Calculations on TiRu3Al2 (P-3m1) with MACE-MPA-0 (machine-learned potential) yield an enthalpy of formation of -0.75 eV atom⁻¹.